At the PET-MAD-S 1.6 (machine-learned potential) level, orthorhombic ordered Zr₀.₅Ti₀.₅N (Pmmn) shows an energy of formation of -1.93 eV per atom.
According to r2SCAN+rVV10, monoclinic YCuIn (C2/m) has an energy of formation of -0.46 eV per atom.